Computed values

According to HSEsol, a nanosheet of tungsten titanium selenide (WTiSe4) (remark: doubtful: this k-mesh is coarse for a metal) has a work function of 5.9 eV. At the PBEsol level, a nanosheet of tungsten hafnium telluride (WHfTe4) shows a work function of 4.5 eV. At the PW91 level, a nanosheet of CuC2N2Se2 shows a work function of 5.2 eV. According to PBE, a nanosheet of niobium tungsten sulfide (NbWS4) has a work function of 6.0 eV. According to LDA, a nanosheet of ZnSiTe3 (remark: doubtful) has a work function of 5.0 eV. At the rev-vdW-DF2 level, a nanosheet of titanium molybdenum telluride (TiMoTe4) (uniaxial ε = -2% along the shortest lattice translation) (remark: doubtful) shows a work function of 5.1 eV. According to PBEsol, a nanosheet of molybdenum rhenium sulfide (Mo2ReS6) has a work function of 4.2 eV. According to LDA, a nanosheet of cobalt bromide (CoBr2) (constrained to the CoCl2 lattice) (remark: doubtful) has a work function of 4.7 eV. According to PBEsol, a nanosheet of titanium fluoride (TiF3) (biaxial strain ε∥ = -2%) (remark: doubtful: two programs disagree under PBEsol) has a work function of 4.8 eV. According to PBEsol, a nanosheet of vanadium zirconium titanium sulfide (VZrTiS6) has a work function of 5.9 eV. At the PBE level, a sheet of FeBr2 (on the lattice of CuBr2) shows a work function of 5.4 eV. According to rev-vdW-DF2, a nanosheet of tantalum tungsten molybdenum sulfide (TaWMoS6) (biaxial strain ε∥ = +1.2%) has a work function of 6.0 eV. At the PBEsol level, a sheet of NbTe2 (on the lattice of MoTe2) shows a work function of 4.9 eV. At the PBEsol level, a sheet of VSn3S8 (remark: doubtful) shows a work function of 6.1 eV. At the PBEsol level, a nanosheet of chromium tantalum selenide (CrTaSe4) (uniaxial ε = +0.8% along the shortest lattice translation) shows a work function of 5.1 eV. According to PBEsol, a nanosheet of zirconium tin selenide (ZrSnSe4) (+1% in-plane uniaxial strain perpendicular to the shortest lattice vector) has a work function of 5.8 eV. According to r2SCAN, a nanosheet of ordered Hf0.5Ti0.5Se1.5Te0.5 (remark: doubtful) has a work function of 5.1 eV. According to PBE, a nanosheet of Cr2PbGeI2 (biaxial strain ε∥ = +1.5%) (remark: doubtful) has a work function of 4.5 eV. At the PBE level, a nanosheet of vanadium selenide (VSe2) (uniaxial ε = +0.5% along the shortest lattice translation) (remark: not the ground state) shows a work function of 5.0 eV. At the r2SCAN level, a nanosheet of iron sulfide (FeS) (-1.5% in-plane uniaxial strain perpendicular to the shortest lattice vector) shows a work function of 4.9 eV. According to LDA, a nanosheet of titanium tin selenide (TiSnSe4) (biaxial strain ε∥ = +4.8%) has a work function of 6.1 eV. At the LDA level, a nanosheet of molybdenum rhenium sulfide (MoReS4) (ε = +1% along the shortest lattice translation, zero transverse strain) shows a work function of 4.7 eV. At the HSE06 level, a sheet of C (+2% uniaxial strain in its plane, at right angles to a shortest lattice vector, other dimensions held) (remark: doubtful) shows a work function of 4.4 eV. At the LDA level, a nanosheet of PbZrSe2Te (remark: doubtful) shows a work function of 5.7 eV. According to r2SCAN, a nanosheet of molybdenum rhenium sulfide (Mo3ReS8) (biaxial strain ε∥ = +2%) has a work function of 4.7 eV. According to PBEsol, a nanosheet of AuGaSSe (remark: doubtful) has a work function of 5.1 eV. At the PBE level, a nanosheet of molybdenum rhenium selenide (MoReSe4) (+1.6% in-plane uniaxial strain perpendicular to the shortest lattice vector) shows a work function of 4.4 eV. At the PBE level, a nanosheet of hafnium niobium selenide (HfNbSe4) shows a work function of 5.1 eV. According to PBEsol, a sheet of RuFeCS has a work function of 5.1 eV. According to MS2, a nanosheet of niobium molybdenum sulfide (NbMoS4) (biaxial strain ε∥ = +2%) has a work function of 6.2 eV. At the LDA level, a nanosheet of hafnium tin selenide (HfSnSe4) shows a work function of 6.1 eV. According to PBEsol, a nanosheet of titanium rhenium sulfide (TiReS4) has a work function of 5.8 eV.